Task: estimate the DFT-r2SCAN result for tetragonal Sn2AuCuBa (space group I-4m2, No. 119).
Answer: heat of formation -0.47 eV atom⁻¹

Q: What does DFT-r2SCAN give for YRu2Al2B (space group P4/mmm)?
A: The heat of formation is -0.69 eV atom⁻¹.

Q: What does DFT-r2SCAN give for hexagonal Zn6Sc2Ge3 (space group P-62m, No. 189)?
A: The heat of formation is -0.30 eV atom⁻¹.

Task: estimate the r²SCAN+rVV10 result for monoclinic MnN2H4F2 (space group C2/m, No. 12).
Answer: heat of formation -1.16 eV atom⁻¹

Q: What does DFT-r2SCAN give for orthorhombic Cu3Sm2As3 (space group Pnma, No. 62)?
A: The heat of formation is -0.91 eV atom⁻¹.

Task: estimate the DFT-r2SCAN result for tetragonal Al4NiThSi2 (space group P4/mmm, No. 123).
Answer: heat of formation -0.44 eV atom⁻¹

Q: What does DFT-r2SCAN give for tetragonal RuCrTi2 (space group P4/mmm, No. 123)?
A: The heat of formation is -0.38 eV atom⁻¹.

Q: What does DFT-r2SCAN give for orthorhombic Pd2Ca3P3 (space group Cmcm, No. 63)?
A: The heat of formation is -1.15 eV atom⁻¹.

Q: What does DFT-r2SCAN give for orthorhombic Ru2MoB4 (space group Immm, No. 71)?
A: The heat of formation is -0.32 eV atom⁻¹.

Task: estimate the DFT-r2SCAN result for hexagonal AuRbCsH3 (space group P63/mmc, No. 194).
Answer: heat of formation -0.26 eV atom⁻¹

Task: estimate the DFT-r2SCAN result for monoclinic Hf4Sc2C3S3 (space group C2/c, No. 15).
Answer: heat of formation -1.53 eV atom⁻¹

Task: estimate the r²SCAN+rVV10 result for monoclinic PbCs4O4 (space group P21/c, No. 14).
Answer: heat of formation -1.43 eV atom⁻¹

Task: estimate the r²SCAN+rVV10 result for monoclinic BiYRb2Se4 (space group P2/m, No. 10).
Answer: heat of formation -1.48 eV atom⁻¹

Task: estimate the DFT-r2SCAN result for monoclinic PuMn2Li3Se6 (space group C2/m, No. 12).
Answer: heat of formation -1.26 eV atom⁻¹

Q: What does DFT-r2SCAN give for tetragonal Ir6CoCr (space group P4/mmm, No. 123)?
A: The heat of formation is -0.10 eV atom⁻¹.

Q: What does DFT-r2SCAN give for Ti3MnCo4 (space group R-3m)?
A: The heat of formation is -0.41 eV atom⁻¹.